Calculated properties

compound, case, functional, remark, shortest O-Ta bond length between adsorbate and surface [angstrom], shortest N-Ta bond length between adsorbate and surface [angstrom], largest N-O bond length change upon adsorption [angstrom]
"NO adsorbed on bare cubic TaN(100), distorted", "coverage 0.65 per nm², intact", r²SCAN+rVV10, "the program warned about an electronic state; the thin slab distorts; the surface is metastable, as it has a lower form; a bond of the surface opens", 1.99, 1.83, 0.217